Simulation summary

compound; space group; case; theory; remark; substitution energy E_sub [eV]
Cu10Sn3; P63/m; lead atom occupying a tin lattice site, substituted fraction x = 1/6; r2SCAN+SOC; doubtful: it includes the strain energy of another functional's geometry; 0.81
tetragonal HfO3Sr; I4/mcm; rhenium atom occupying a strontium lattice site, substituted fraction x = 1/6; MACE-MPA-0 (machine-learned potential); -; 10.21